| crystal | space group | system | functional | result |
|---|---|---|---|---|
| tetragonal Rh5Pt(110) | P4/mmm | t_film = 5.7 Å | r2SCAN meta-GGA | surface energy 2.5 J/m² |
| Ba2Mg2ScBi4 | C2/m | (001) surface, 21.6 Å film | DFT-LDA | density of states within about 0.2 eV of the Fermi level 0.271 states/eV per atom |
| trigonal InSnSb(11-20) | P3m1 | t_film = 4.3 Å | SevenNet-l3i5 (machine-learned potential) | surface energy 0.3 J/m² |
| trigonal Zr6PdSn2 | P31m | Sb-on-Sn substitution, sublattice concentration 1/6 | PET-OMat-S (machine-learned potential) | substitution energy -0.5 eV |
| rhombohedral V2CS | R-3m | Se-on-S substitution, sublattice concentration 1/7 | DFT-LDA | density of states within about 0.4 eV of the Fermi level 0.703 states/eV per atom |
| tetragonal LaSc5Zn4(101) | P4/mmm | t_film = 13.1 Å | vdW-DF3-opt2 | density of states within about 0.2 eV of the Fermi level 1.273 states/eV per atom |
| triclinic Se2S | P1 | - | TASK | calculated widest gap near the Fermi level 1.939 eV; calculated gap between filled and empty levels 1.939 eV |
| SrGeV2O8 | C2/m | (110) surface, 9.2 Å film | r2SCAN meta-GGA | ionization energy 8.5 eV |
| TiSi | - | (010)-cut slab, ≈8-Å-thick layer | DFT-LDA | work function 3.8 eV |
| TiW7O16 | P1 | - | r2SCAN meta-GGA | formation energy -2.0 eV per atom |
| delafossite CuInO2 | R-3m | S-on-O substitution, 6.25% S doping | HSE06 hybrid DFT | calculated widest gap near the Fermi level 1.698 eV; calculated gap between filled and empty levels 1.698 eV |
| Na2CN2 | C2/m | (100) surface, 14.2 Å film | HSE06 hybrid DFT | surface energy 0.6 J/m² |